Compound & Case & Method & ²⁷Al nuclear quadrupole coupling constant (NQCC) [MHz] & Voronoi atomic spin population ρ [electrons] \\
\hline
alpha-Al2O3 & Pt replacing Al, charge -1, spin 1, about C3 symmetry, nucleus: Al with 6 O at 1.84 to 2.01 Å, 2.81 Å from the atom with the most spin, mean of 3 alike & PBEsol on HSE06 geometries & -1.82 & -0.002 \\